[HISS] Ga2Co3Fe [No. 123], (101) surface plane, 8.1 Å thick film: computed electronic band gap = 0.0 eV